First-principles data

Calculations on CH$_{3}$C(CH)OH* → CH$_{3}$C(C)OH* + H* on Ir(111) with rev-vdW-DF2 (remark: not checked against measurements) yield a reaction energy (each species adsorbed separately) of -0.60 eV.

Calculations on the reaction Ta(CH$_{3}$O)$_{2}$* + H* → Ta(CH$_{3}$O)* + CH$_{3}$OH* on Al-terminated Al$_{3}$Ta(110) with optB88-vdW//rev-vdW-DF2 (remark: this method puts whole depositions too far uphill) yield a reaction energy (each species adsorbed separately) of 1.15 eV.

With optB88-vdW//r²SCAN+rVV10, we obtain for the reaction Mo(C6H6)2 → C12H11Mo* + H* (by C-H scission, with the H going to the surface's N) on bare TiN(100) (1.16 nm² cell) (remark: not checked against measurements; a structure isn't fully relaxed) a reaction energy (from the separated reactants to the adsorbed products) of 0.02 eV.

Calculations on the ligand transfer F* + BBr3 → Br* + BFBr2, which hands Br to a top Ga atom (originally bonded to 3 F and 2 O) on fluorinated β-Ga$_{2}$O$_{3}$(010) with 11.6 F/nm² (A = 1.37 nm² per surface cell) with HSE06-D3(BJ)//r²SCAN+rVV10 (remark: not checked against measurements; the ligand ends on another atom; the surface is metastable, as it has a lower form) yield a reaction energy (from the separated reactants to the separated products) of -1.24 eV.

With optB88-vdW//rev-vdW-DF2, we obtain for the reaction CO* → C* + O* on Rh(111) precovered with 4.0 C per nm² (1.01 nm² cell) (remark: not checked against measurements) a reaction energy (each species adsorbed separately) of 1.76 eV.

With r²SCAN+rVV10//rev-vdW-DF2, we obtain for the reaction acac* → CH3C(O)CHC(CH2)O* + H* on Si-terminated CoSi2(111) (acac: acetylacetonate) (remark: not checked against measurements) a reaction energy (each species adsorbed separately) of -0.47 eV.

With RPBE//r²SCAN+rVV10, we obtain for the etch step *Al + *OH + HF(g) + NH3(g) → *Al-F + H2O(g) + NH3(g) (HF turning OH into H2O, with NH3 as the proton's relay) on hydroxyl-covered alpha-Al$_{2}$O$_{3}$(0001) with 15.3 OH groups per square nanometer in bridging positions (A = 1.37 nm² per surface cell) (remark: not checked against measurements; a surface atom is also pulled from its site) a reaction energy (from the separated reactants to the separated products) of 0.74 eV and a reaction energy (from the separated reactants to the adsorbed products, before desorption) of 0.48 eV.

Calculations on the reaction H2* + Br* → HBr* + H* on Si-terminated hexagonal MoSi2(10-11) with RPBE//rev-vdW-DF2 (remark: not checked against measurements; the surface itself rearranges) yield a reaction energy (each species adsorbed separately) of 0.66 eV.

Calculations on the reaction C2H4* → 2 CH2* on Si-terminated NbSi2(10-12) with optB88-vdW//rev-vdW-DF2 (remark: not checked against measurements) yield a reaction energy (each species adsorbed separately) of -0.30 eV.

With r²SCAN+rVV10, we obtain for the reaction HfCp(NMe2)3 → C11H22HfN3* + H* (by C-H scission; HfCp(NMe2)3 = (cyclopentadienyl)tris(dimethylamido)hafnium) at a full inhibitor layer of diethyl sulfide (bound by Et2S → C4H9S* + ½ H2; 2.7 per nm²) on bare copper(111) (slab cell with a surface area of 1.48 nm²) (remark: not checked against measurements; a product has no bond to the surface, and might desorb) a reaction energy (from the separated reactants to the adsorbed products) of 0.62 eV.

Calculations on the reaction [C6H17N2Si]* + Hf(MeCp)2Me(OMe) → Me* + [C6H17N2Si]Hf(MeCp)2(OMe)* (Hf(MeCp)2Me(OMe) = methoxo(methyl)bis(methylcyclopentadienyl)hafnium) at a full inhibitor layer of bis(dimethylamino)dimethylsilane (bound by SiMe2(NMe2)2 → SiC6H17N2* + ½ H2; 1.9 per nm²) on bare ruthenium(0001) (slab cell with a surface area of 1.57 nm²) with r²SCAN+rVV10 (remark: not checked against measurements) yield a reaction energy (from the separated reactants to the adsorbed products) of 0.40 eV.

With r²SCAN+rVV10//rev-vdW-DF2, we obtain for the reaction NiCp(NO)* → Ni(Cp)* + NO* on Al/Ni-terminated NiAl(110) (remark: this method puts whole depositions too far uphill) a reaction energy (each species adsorbed separately) of 0.05 eV.

Calculations on HCO* → CO* + H* on Mo(111) with r²SCAN+rVV10//rev-vdW-DF2 (remark: not checked against measurements) yield a reaction energy (each species adsorbed separately) of -0.62 eV.

Calculations on the reaction Ni(CH2CHCH)(Cp)* → Ni(Cp)* + CH2CHCH* on Ni(111) with rev-vdW-DF2 (remark: this method puts whole depositions too far uphill) yield a reaction energy (each species adsorbed separately) of 0.08 eV.

Calculations on the reaction OH* + EtSH → SEt* + H2O (EtSH = ethanethiol) on a-SiO$_{2}$ (4.1 OH/nm²) (slab cell with a surface area of 1.45 nm²) with ωB97M-V//r²SCAN+rVV10 (remark: not checked against measurements; one patch of a glass that a learned potential made; the slab has a lower form) yield a reaction energy (from the separated reactants to the adsorbed products) of 0.29 eV, a reaction energy (from the separated reactants to the separated products) of 0.46 eV and a desorption energy of the gaseous product of 0.17 eV.

With RPBE//r²SCAN+rVV10, we obtain for the reaction CH3* + H* → CH4(g) (recombinative desorption) at two top atoms that surface each other across a trough (Ga-CH3 and N-H) on otherwise uncovered (10$\bar{1}$0) surface of GaN (lateral cell area of 1.32 nm²) (remark: not checked against measurements) a reaction energy (to the separated products) of 0.57 eV, a reaction energy (to the adsorbed products, before desorption) of 0.69 eV and a desorption energy of the gaseous product of -0.11 eV.

With HSE06-D3(BJ)//r²SCAN+rVV10, we obtain for the reaction O-H* + HfCp(NMe2)3 → O-Hf(C5H5)(NMe2)2* + HNMe2 (HfCp(NMe2)3 = (cyclopentadienyl)tris(dimethylamido)hafnium) at a full inhibitor layer of HCOOH (bound by HCOOH + OH* → CHO2* + H2O; 6.7 per nm²), less one molecule per cell, on a-HfO$_{2}$ (6.7 OH/nm²) (slab cell with a surface area of 1.19 nm²) (remark: not checked against measurements; a surface atom is drawn up, over an unknown barrier; one patch of a glass that a learned potential made; other bonds change too) a reaction energy (from the separated reactants to the adsorbed products) of -1.01 eV and a reaction energy (from the separated reactants to the separated products) of -0.57 eV.

With HSE06-D3(BJ)//r²SCAN+rVV10, we obtain for the reaction N-SiH2(NEt2)* + NH2 → N-SiH(NEt2)* + NH3 (hydrogen abstraction by a radical; following N-H* + SiH2(NEt2)2 → N-SiH2(NEt2)* + HNEt2; the grafted Si is bonded to one NH of the surface) on β-Si$_{3}$N$_{4}$(0001) surface with 6.0 NH$_{2}$/nm² and 6.0 NH/nm² (lateral cell size 1.50 nm²) (remark: not checked against measurements) a reaction energy (from the separated reactants to the separated products) of -0.91 eV, a reaction energy (from the separated reactants to the adsorbed products, before desorption) of -1.24 eV and a desorption energy of the gaseous product of 0.33 eV.

With rev-vdW-DF2//r²SCAN+rVV10, we obtain for the reaction O-H* + Mo(NtBu)2(NMe2)2 → O-Mo(NtBu)(NHtBu)(NMe2)2* (Mo(NtBu)2(NMe2)2 = bis(tert-butylimido)bis(dimethylamido)molybdenum) on model native oxide of W: a-WO$_{3}$, 4.1 OH nm⁻² (slab cell with a surface area of 1.46 nm²) (remark: not checked against measurements; one patch of a glass that a learned potential made) a reaction energy (from the separated reactants to the adsorbed products) of -1.66 eV.

With rev-vdW-DF2, we obtain for the reaction AlBrCl* → AlCl* + Br* on Al-terminated Al3Ti(110) (remark: this method puts whole depositions too far uphill) a reaction energy (each species adsorbed separately) of 0.31 eV.

With optB88-vdW//rev-vdW-DF2, we obtain for Mo(NH$_{3}$)I(ad) → Mo(NH$_{2}$)I(ad) + H(ad) on β-Mo$_{2}$N(001) (Mo/N-terminated) (remark: this method puts whole depositions too far uphill; the program warned about an electronic state) a reaction energy (each species adsorbed separately) of -0.95 eV.

With optB88-vdW//rev-vdW-DF2, we obtain for SiBrCl$_{3}$* → SiBrCl$_{2}$* + Cl* on the Si-terminated C54-TiSi$_{2}$(111) surface (remark: not checked against measurements) a reaction energy (each species adsorbed separately) of -0.70 eV.

With optB88-vdW//rev-vdW-DF2, we obtain for the loss of one H atom from adsorbed CH$_{3}$N(CH)CH$_{3}$ to the Al/Rh-terminated RhAl(110) surface, leaving CH$_{3}$N(C)CH$_{3}$* and H* (remark: not checked against measurements) a reaction energy (each species adsorbed separately) of -0.34 eV.

With rev-vdW-DF2, we obtain for the reaction SiFN(CH3)2* → N(CH3)2* + SiF* on Si-terminated MnP-type RhSi(011) (axes b < a < c) (remark: not checked against measurements) a reaction energy (each species adsorbed separately) of 0.65 eV.

Calculations on dissociation of adsorbed AlH$_{2}$I into adsorbed AlHI and an adsorbed H atom on Al-terminated γ-TiAl(110) with rev-vdW-DF2 (remark: this method puts whole depositions too far uphill; a bond is so stretched that an adsorbate may be little more than its pieces) yield a reaction energy (each species adsorbed separately) of -0.28 eV.

Calculations on the reaction Cl* + H* → HCl(g) (recombinative desorption) at the two atoms of one dimer (Si-Cl and Si-H) on otherwise clean Si(001)-2×1 with one P atom in the nearest like top site not bonded to the site (lateral cell area of 2.36 nm²) with rev-vdW-DF2//r²SCAN+rVV10 (remark: not checked against measurements) yield a reaction energy (to the separated products) of 2.69 eV.

With rev-vdW-DF2, we obtain for the elementary step *PH$_{2}$ → *PH + *H on the Ni/Si-terminated (010) facet of NiSi in the cell setting with b < a < c (remark: not checked against measurements) a reaction energy (each species adsorbed separately) of -0.59 eV.

Calculations on CHNH* → HCN* + H* on Co(0001) with rev-vdW-DF2 (remark: not checked against measurements) yield a reaction energy (each species adsorbed separately) of -0.36 eV.

Calculations on the reaction CHNH* → CNH* + H* on Al/Ir-terminated IrAl(110) with rev-vdW-DF2 (remark: not checked against measurements) yield a reaction energy (each species adsorbed separately) of -0.18 eV.

Calculations on the reaction O-H* + (O)2Zr(C5H5)(NMe2)* → (O)3Zr(C5H5)* + HNMe2 (later ligand exchange; following O-H* + ZrCp(NMe2)3 → O-Zr(C5H5)(NMe2)2* + HNMe2 and then O-H* + O-Zr(C5H5)(NMe2)2* → (O)2Zr(C5H5)(NMe2)* + HNMe2; the grafted Zr is bonded to three O of the surface) on hydroxylated ($\bar{1}$11) surface of monoclinic ZrO$_{2}$, bearing 4.5 bridging OH groups per square nanometre (lateral cell area of 1.33 nm²) with rev-vdW-DF2//r²SCAN+rVV10 (remark: not checked against measurements) yield a reaction energy (to the separated products) of 1.23 eV, a reaction energy (to the adsorbed products, before desorption) of 0.33 eV and a desorption energy of the gaseous product of 0.90 eV.

With r²SCAN+rVV10, we obtain for the reaction MoOCl4 → MoOCl3* + Cl* at a full inhibitor layer of butylphosphonic acid (bound by BuPO3H2 → PC4H10O3* + ½ H2; 5.4 per nm²), less one molecule per cell, on bare tungsten(110) (slab cell with a surface area of 1.48 nm²) (remark: not checked against measurements; a product has no bond to the surface, and might desorb; the inhibitors move aside, over an unknown barrier; the reference layer relaxed to a lower form) a reaction energy (from the separated reactants to the adsorbed products) of -3.24 eV.

With HSE06-D3(BJ)//r²SCAN+rVV10, we obtain for the reaction CH3* + H* → CH4(g) (recombinative desorption) at two bonded surface atoms (Ga-CH3 and As-H) on otherwise uncovered (110) surface of Al$_{0.5}$Ga$_{0.5}$As (lateral cell area of 1.36 nm²) (remark: not checked against measurements; one random arrangement of the alloy) a reaction energy (to the separated products) of -0.10 eV, a reaction energy (to the adsorbed products, before desorption) of -0.32 eV and a desorption energy of the gaseous product of 0.22 eV.